{"formula": "As1 Cu1 Mg4 S3", "sg": "P3m1", "xc": "r²SCAN", "mean electron mass [electron masses]": 0.20}
{"formula": "Cs2 O1", "sg": "Pnnm", "xc": "r2SCAN+rVV10", "theoretical band gap [eV]": 1.5, "experimental value": "Cs2 O1 (R-3m): band gap 2.0 eV (approximate)"}
{"formula": "Ac2MgO4", "sg": "Cmce", "xc": "PBEsol", "volume [Å³ per atom]": 14}
{"formula": "LaRhIn5", "sg": "P4/mmm", "xc": "r²SCAN", "density [g/cm³]": 8.01, "energy above competing phases [meV/atom]": -28, "cohesive energy [eV/atom]": 3.63, "states at Fermi level [per eV per atom]": 0.33}